La2YAs2 (space group P4/mbm) by r²SCAN+rVV10 → occupied As 4s band centre relative to E<sub>F</sub> -10.93 eV, n(As 4p) per atom summed over filled states 3.7, occupied As 4p band centre relative to E<sub>F</sub> -3.04 eV
VLiK<sub>2</sub>As<sub>2</sub> (space group Ibam) by r²SCAN+SOC → MAE/V 0.10 MJ/m³, MAE 0.096 meV per magnetic atom, spin magnetization μ₀M 0.16 T
Y2ScIn9 (space group P4/mmm) by r2SCAN → plasma frequency 5.77 eV, r.m.s. Fermi speed 7.94 ×10⁵ m/s, figure of merit ρ<sub>0λ</sub> 12.8 ×10⁻¹⁶ Ω m², ω<sub>p</sub>,min 5.75 eV, maximum Drude plasma frequency 5.81 eV, ρλ product along the best axis 12.8 ×10⁻¹⁶ Ω m²
β-BiKSe<sub>2</sub> by r²SCAN shifted to the HSE06 gap+SOC → long-wavelength refractive index 3.14, electronic contribution to the dielectric constant 9.86, index of refraction at 589 nm 3.70, Δn(λ → ∞) 0.419, Δn at 589 nm 0.655, photon energy at which the direct absorption coefficient reaches 1 μm⁻¹ 1.55 eV
Pd5Sb2 (space group P63cm) by r2SCAN → Pd 4d projected DOS at the Fermi level (states/eV per Pd atom) 0.22, Sb 5s projected DOS at the Fermi level (states/eV per Sb atom) 0.060, Sb 5p projected DOS at the Fermi level (states/eV per Sb atom) 0.38
Zn<sub>4</sub>AgBa<sub>5</sub> (space group P4/mmm) by r2SCAN (remark: metallic, and in good metals electrons carry most of the heat) → B/G ratio 1.56, longitudinal acoustic velocity 2.88 km s⁻¹, transverse wave speed c<sub>T</sub> 1.69 km s⁻¹, Debye-averaged speed of sound 1.88 km s⁻¹, characteristic Debye temperature Θ 172 K, κ<sub>min</sub> 0.33 W/mK
Am<sub>2</sub>Ce<sub>3</sub>O<sub>10</sub> (space group C2/m) by r2SCAN → average partial charge on cerium by Bader partitioning 2.40 e, average partial charge on americium by Bader partitioning 2.40 e, average partial charge on oxygen by Bader partitioning -1.20 e
C<sub>30</sub>H<sub>22</sub>Co<sub>2</sub>N<sub>4</sub>O<sub>10</sub> (space group P-1) by r²SCAN+rVV10 → elastic modulus c<sub>44</sub> 15.3 GPa, elastic modulus c<sub>55</sub> 6.4 GPa, elastic modulus c<sub>66</sub> 10.5 GPa, elastic modulus c<sub>14</sub> 4.3 GPa, elastic modulus c<sub>15</sub> -1.1 GPa, elastic modulus c<sub>16</sub> -2.1 GPa
Au<sub>3</sub>Pt (space group I4/mmm) by r2SCAN → plasma frequency 6.90 eV, r.m.s. Fermi speed 10.6 ×10⁵ m/s, figure of merit ρ<sub>0λ</sub> 11.2 ×10⁻¹⁶ Ω m², ω<sub>p</sub>,min 6.66 eV, maximum Drude plasma frequency 7.34 eV, ρλ product along the best axis 9.64 ×10⁻¹⁶ Ω m²
Y<sub>2</sub>Te<sub>3</sub> (space group P2<sub>1</sub>/m) by r²SCAN+SOC → spin-orbit-induced spin splitting in the valence band 0.00 meV, spin-splitting parameter α of the valence band 0.00 eV Å, spin splitting of the conduction band 0.00 meV, k-linear conduction-band spin-splitting coefficient 0.00 eV Å
AgYSe<sub>2</sub> (space group P2<sub>1</sub>2<sub>1</sub>2<sub>1</sub>) by r2SCAN → average volume of silver atoms by Bader partitioning 21.9 Å^3, average volume of yttrium atoms by Bader partitioning 15.1 Å^3, average volume of selenium atoms by Bader partitioning 31.4 Å^3
CdCuLa<sub>2</sub>As<sub>2</sub>O<sub>2</sub> (space group P-4m2) by r2SCAN → L* 56, CIELAB red-green coordinate a* -1, b* -11, chroma C* 11
Bi<sub>5</sub>AgSr<sub>8</sub> (space group I-4) by r²SCAN+rVV10 → m<sub>h</sub>* (ab plane) 1.1 mₑ, hole mass parallel to the c-axis 1.3 mₑ
CdLaAsO (space group P4/nmm) by r2SCAN → minimum La–O interatomic distance 2.41 Å, minimum Cd–As interatomic distance 2.76 Å
ZnCo<sub>4</sub>Si<sub>3</sub> (space group R3) by r2SCAN → elastic modulus c<sub>15</sub> 7.6 GPa
AmKS<sub>2</sub> (space group R-3m) by r²SCAN+rVV10 → average volume of potassium atoms by Bader partitioning 21.0 Å^3, average volume of americium atoms by Bader partitioning 20.4 Å^3, average volume of sulfur atoms by Bader partitioning 32.6 Å^3